First-principles data

According to rev-vdW-DF2, the band of the bend of OH bonded to Si (mixed with the Si-O stretch of OH bonded to Si; motion of the slab's own bonds; 6 modes per cell) at the reacting site after the step O-SiMe3* + WF6 → O-WF5* + SiMe3F (earlier: SiMe3(NMe2) binds at O-H and loses NMe2 as HNMe2) on (101) surface of α-cristobalite SiO₂ with 4.9 Q³ silanols/nm² (lateral cell size 1.6 nm²) (remark: not checked against measurements; the product may have lower forms) has an I_IR per cell (E ⊥ surface) of 330 km/mol.